Computed values

1. Ge7SiC4 in P3m1, neutral Ge-on-C antisite (site 1 of 4), 36-atom cell: r2SCAN electronic DOS in a window of about ±0.4 eV centered on the Fermi energy 0.164 states/eV per atom
2. Hf4InGeN2 in P-6m2, #187: PBEsol electronic DOS in a window of about ±0.4 eV centered on the Fermi energy 0.378 states/eV per atom
3. Mg2Au9Ag in P4/mmm, Cd substituting for Mg, 1 in 4: r2SCAN electronic DOS in a window of about ±0.4 eV centered on the Fermi energy 0.273 states/eV per atom
4. Ta2MoVS8 in Pmm2: HSE06+D3(BJ) (remark: doubtful: the cell isn't fully relaxed) electronic DOS in a window of about ±0.4 eV centered on the Fermi energy 0.174 states/eV per atom, spin polarization near the Fermi level 5.26 %, largest local spin magnetic moment μ_spin 1.415 μB
5. Zr3Ti2NbN6 in P3m1: PBEsol electronic DOS in a window of about ±0.4 eV centered on the Fermi energy 0.383 states/eV per atom, Voigt–Reuss–Hill shear modulus 167.4 GPa, aggregate Young's modulus Y (VRH) 420.0 GPa, elastic tensor component C11 486.3 GPa, elastic tensor component C12 158.4 GPa, elastic tensor component C13 203.6 GPa
6. Hf2TiVN4 in R-3m, #166: PBEsol electronic DOS in a window of about ±0.4 eV centered on the Fermi energy 0.488 states/eV per atom
7. vanadium dioxide(R), Mo_V center, 1 in 8: optB88-vdW electronic DOS in a window of about ±0.4 eV centered on the Fermi energy 0.515 states/eV per atom, spin polarization near the Fermi level 72.49 %, net spin magnetization integrated over the cell 8.887 μB, largest local spin magnetic moment μ_spin 1.306 μB
8. Ti2Si3 in P63/mmc, #194, Zr_Ti center, 1 in 16: mBEEF electronic DOS in a window of about ±0.4 eV centered on the Fermi energy 0.479 states/eV per atom
9. Sr3PdGa3 in P-1, #2, V_Pd[0] center, 28-atom cell: HSE06 electronic DOS in a window of about ±0.4 eV centered on the Fermi energy 0.556 states/eV per atom
10. La2Ir3CoSi4 in P-4m2, #115: vdW-DF2 electronic DOS in a window of about ±0.4 eV centered on the Fermi energy 0.515 states/eV per atom
11. ZrNi2Al5 in C2/m, Hf substituting for Zr, 1 in 4: HSE12 (remark: doubtful) electronic DOS in a window of about ±0.4 eV centered on the Fermi energy 0.176 states/eV per atom
12. Sc4Pt3Sn in Pmm2: TM electronic DOS in a window of about ±0.4 eV centered on the Fermi energy 0.677 states/eV per atom